rVV10 predicts that CoRh3Te4Br4 (space group R3m) has a bulk modulus of 36 GPa.
DFT-PBEsol gives orthorhombic magnesium nickel hydride MgNi$_2$H$_3$ (space group Cmce) a bulk modulus of 127 GPa.